monoclinic BaZn2 (C2/c)
functional: r²SCAN
elastic constant C11: 49.1 GPa
elastic constant C12: 24.4 GPa
elastic constant C13: 29.4 GPa
elastic constant C22: 41.8 GPa
elastic constant C23: 23.5 GPa
elastic constant C33: 41.0 GPa

rhombohedral Sr2P2Se6 (R-3)
functional: r2SCAN+rVV10 shifted to the HSE06 gap
ordinary-ray index of refraction at a wavelength of 589 nm: 2.72
refractive index for 589 nm light polarised parallel to the c-axis: 2.34

tetragonal Ba2AgO2Cl2 (I4/mmm)
functional: r²SCAN
unscreened Drude ħω_p: 2.63 eV
smallest principal Drude plasma energy ħω_p: 0.05 eV
lowest-energy plasmon: 1.49 eV
onset of interband transitions: 1.95 eV
extent of the optically clear region above the plasmon energy: 0.46 eV
solar absorptance α_s (opaque): 74 %

Pd3Bi4 (C2/m)
functional: r²SCAN
optical absorption per unit volume of a small spherical particle in water between 400 and 700 nm: 16 μm²/μm³
optical absorption per unit volume of a small spherical particle in water between 700 and 1350 nm: 3.6 μm²/μm³

rhombohedral CoGa4 (R-3m)
functional: r²SCAN
L*: 84
CIELAB a*: -1
b* value: -2
chroma in the CIE L*a*b* colour space: 2

tetragonal K8PbTe6 (I-42m)
functional: r2SCAN+rVV10
nearest-neighbour Te–Te distance: 3.10 Å
shortest Pb–Te bond length: 3.19 Å
shortest K–Te bond length: 3.54 Å

cubic K3Ca4F12 (Im-3)
functional: HSE
theoretical energy band gap: 0.0 eV

tetragonal CsBa2Mn2H11 (I4/mmm)
functional: r²SCAN
ε_1 at 633 nm: 2.2
imaginary relative permittivity (2nk) at 633 nm: 1.7